Computed values

| Formula | Space group | Case | Functional | Remark | Calculated gap at face [eV] |
|---|---|---|---|---|---|
| SrGe₂O₅(100) surface | No. 15 | top layer O, then O and SrGe₂O | r2SCAN | - | 2.97 |
| KNdW2O8 | C2/m | (010) surface, ending in Nd over 2 O and W | r2SCAN | 4f levels left out | 3.74 |
| AgNi(CO₃)₂(11-1) surface | No. 15 | top layer O, then O and Ag | r²SCAN+U | - | 0.31 |
| C₁₂H₈Hg₂I₄N₆(11-1) surface | No. 2 | top layer H (out of CH₃), then CH₂ (out of CH₃) and 2 C | r²SCAN+rVV10 | - | 1.20 |
| Mn(OH)Cl(100) surface | No. 62 | top layer Cl (out of OHCl), then Mn, OH (out of OHCl), OHCl, Mn, Mn, OHCl and OHCl | r²SCAN+U+rVV10 | - | 2.79 |
| AgBS₂(11-1) surface | No. 15 | top layer S, then Ag | r²SCAN+rVV10 | - | 1.66 |
| C10H18Cu2N4O10 | P-1 | (01-1) surface, ending in H (out of H2O2) over O (out of NHO), H, half a plane of H, H, N, NH (out of NHO), Cu, HO2 (out of H2O2) and H | r²SCAN+rVV10 | - | 1.75 |
| half-Heusler ErAuSn(110) surface | No. 216 | top layer ErAuSn, then ErAuSn | r2SCAN | 4f levels left out | 0.00 |